baddeleyite-type HfO2, Ca(Hf)-W(Hf) associate, charge +1, spin 1/2, about C1 symmetry, nucleus: Hf with 7 O at 2.05 to 2.26 Å, 3.78 Å from the atom with the most spin by DD-PBE0 on HSE06 geometries (remark: this charge is never the stable one; the isotropic part lacks core polarization) → ¹⁷⁷Hf isotropic hyperfine parameter a_iso -3.24 MHz, ¹⁷⁷Hf dipolar HFC A_dip (A∥ = A_iso + 2A_dip) 0.05 MHz